{"formula": "Al2CuNi3(101)", "sg": "P4/mmm", "case": "8.2 Å thick film", "xc": "PBEsol", "electronic density of states near the Fermi level (within about 0.2 eV) [states/eV per atom]": 0.556}
{"formula": "Sc5Te2", "sg": "Cmcm", "case": "neutral Te vacancy defect (site 1 of 2), 28-atom host supercell, Sc-rich regime", "xc": "LDA", "remark": "doubtful: it includes the strain energy of another functional's geometry", "defect formation enthalpy ΔH_f [eV]": 1.8}
{"formula": "Sn3CaBa4O12", "sg": "Im-3m", "case": "neutral O vacancy defect (next to 2 Sn), 40-atom supercell, referenced to the pure elements", "xc": "MACE-MPA-0 (machine-learned potential)", "defect formation enthalpy ΔH_f [eV]": -0.5}
{"formula": "Rb2P3", "sg": "Fmmm", "case": "neutral P vacancy defect (site 2 of 2), 30-atom host supercell, P-rich regime", "xc": "r2SCAN", "defect formation enthalpy ΔH_f [eV]": 1.8}
{"formula": "SrCaCo4N4", "sg": "I422", "xc": "PET-OMat-S (machine-learned potential)", "heat of formation [eV atom⁻¹]": -0.4}
{"formula": "CuFe4NiO8", "sg": "C2/m", "xc": "mTASK", "largest local magnetic moment (spin contribution) [Bohr magnetons]": 4.326}
{"formula": "strontium tellurate(001)", "sg": "Pbcn", "case": "7.6 Å thick film", "xc": "HISS", "remark": "doubtful: it includes the strain energy of another functional's geometry", "E_surf [J m-2]": 0.9}
{"formula": "antifluorite lithium oxide", "case": "Sc substituting for Li, site fraction 1/32", "xc": "WC", "remark": "doubtful: the moment doesn't fit the electron count, so bands are partly filled on this k-mesh", "net spin magnetisation per cell [Bohr magnetons]": 1.707, "largest local magnetic moment (spin contribution) [Bohr magnetons]": 0.453}
{"formula": "Al11RhCa", "sg": "P-1", "case": "neutral C interstitial, calculated in a cell of 26 atoms", "xc": "r2SCAN", "max. displacement of host atoms [Å]": 0.088}
{"formula": "SnPt7", "sg": "Fm-3m", "case": "neutral antisite Pt on the Sn sublattice, 32-atom host supercell, Pt-rich regime", "xc": "r2SCAN+SOC", "remark": "doubtful", "defect formation enthalpy ΔH_f [eV]": 0.2}
{"formula": "AlB2N3", "sg": "Pm", "case": "S substituting for N (site 4 of 6), site fraction 1/36", "xc": "LDA", "remark": "doubtful: it includes the strain energy of another functional's geometry", "ΔE_sub [eV]": 5.1}
{"formula": "MgHg2ZnS4", "sg": "R3m", "case": "Au substituting for Zn, 1 in 4", "xc": "PBEsol", "remark": "doubtful: the moment doesn't fit the electron count, so bands are partly filled on this k-mesh", "net spin magnetisation per cell [Bohr magnetons]": 0.555, "largest local magnetic moment (spin contribution) [Bohr magnetons]": 0.130}
{"formula": "LaAlS3", "sg": "R-3c", "xc": "rSCAN", "CBM effective mass [m_e]": 0.73}
{"formula": "WVO4", "sg": "Pmn21", "case": "(010) surface, 9.4 Å film", "xc": "rev-vdW-DF2+U", "net spin moment [μB per atom]": 0.3}
{"formula": "cinnabar mercury telluride", "case": "Ca substituting for Hg, with 16.7% calcium", "xc": "HSE06", "unit cell dimension a [Å]": 4.744, "lattice parameter c [Å]": 10.64, "doped-site bond distance d_avg, averaged over the 2 nearest neighbours [Å]": 3.147, "atomic volume change ΔΩ/Ω_0 [%]": 3.134}
{"formula": "MnFe4", "sg": "R-3m", "case": "(0001) surface, 8.0 Å film", "xc": "PBEsol", "workfunction [eV]": 4.2}
{"formula": "GaInSb2", "sg": "Pm", "case": "neutral Sb vacancy defect (site 2 of 6), calculated in a cell of 24 atoms", "xc": "HSE06", "calculated energy gap between occupied and unoccupied states [eV]": 0.000}
{"formula": "Hf3Ru4Fe", "sg": "P4/mmm", "xc": "r2SCAN", "electronic density of states near the Fermi level (within about 0.4 eV) [states/eV per atom]": 0.299, "degree of spin polarisation around E_F [%]": 16.58, "largest local magnetic moment (spin contribution) [Bohr magnetons]": 3.479}
{"formula": "TlK(10-10)", "sg": "P63/mmc", "case": "13.9 Å thick film", "xc": "r2SCAN+SOC", "workfunction [eV]": 2.4}
{"formula": "Bi4Zr3Hf", "sg": "Pmmn", "case": "neutral Zr vacancy defect (next to 6 Bi, 1 Hf and 3 Zr), calculated in a cell of 32 atoms", "xc": "BEEF-vdW", "electronic density of states near the Fermi level (within about 0.4 eV) [states/eV per atom]": 0.641}
{"formula": "scandium arsenide", "sg": "P63/mmc", "case": "neutral As self-interstitial, calculated in a cell of 32 atoms", "xc": "r2SCAN", "max. displacement of host atoms [Å]": 0.280}
{"formula": "Ge4P7N", "sg": "R3", "xc": "PBEsol+D3(BJ)", "electronic density of states near the Fermi level (within about 0.4 eV) [states/eV per atom]": 0.264}
{"formula": "Fe2Si", "sg": "P-3m1", "case": "Ga substituting for Si, 1 in 12", "xc": "HSE12s", "electronic density of states near the Fermi level (within about 0.4 eV) [states/eV per atom]": 0.321, "degree of spin polarisation around E_F [%]": -42.05, "net spin magnetisation per cell [Bohr magnetons]": 60.42, "largest local magnetic moment (spin contribution) [Bohr magnetons]": 3.133}
{"formula": "SnZnNb4C2", "sg": "P-6m2", "xc": "N12", "electronic density of states near the Fermi level (within about 0.2 eV) [states/eV per atom]": 0.513}